{"compound": "AlAgPt₂W₁₂", "space_group": "P2/m", "method": "LAK", "density of states N(E) averaged over approximately E_F ± 0.4 eV [states/eV per atom]": 0.658}
{"compound": "Ta₃CB₂", "space_group": "Amm2", "method": "DFT-PBEsol", "density of states N(E) averaged over approximately E_F ± 0.4 eV [states/eV per atom]": 0.400}
{"compound": "Co₈NbAl₂Ag", "space_group": "P3m1", "method": "DFT-PBEsol", "density of states N(E) averaged over approximately E_F ± 0.4 eV [states/eV per atom]": 1.221, "spin polarization near E_F [%]": -33.45, "largest on-site spin moment [Bohr magnetons]": 1.304}
{"compound": "TiTa₅C₆", "space_group": "C2/m", "system": "+2.4% equibiaxial strain in (001), other strain components zero", "method": "DFT-PBE", "density of states N(E) averaged over approximately E_F ± 0.4 eV [states/eV per atom]": 0.318}
{"compound": "Ir₂FeMoB₂", "space_group": "Pmn2₁", "method": "LAK", "density of states N(E) averaged over approximately E_F ± 0.4 eV [states/eV per atom]": 0.413, "spin polarization near E_F [%]": -8.80, "largest on-site spin moment [Bohr magnetons]": 2.986}
{"compound": "Pt3PdSi4", "space_group": "Pmc21", "system": "-1.5% uniaxial strain along [100]", "method": "LAK", "density of states N(E) averaged over approximately E_F ± 0.4 eV [states/eV per atom]": 0.234}
{"compound": "BaPtGe", "space_group": "P213", "method": "DFT-PBE", "density of states N(E) averaged over approximately E_F ± 0.4 eV [states/eV per atom]": 0.273}
{"compound": "Bi", "space_group": "C2/m", "method": "DFT (LDA)", "density of states N(E) averaged over approximately E_F ± 0.4 eV [states/eV per atom]": 0.546}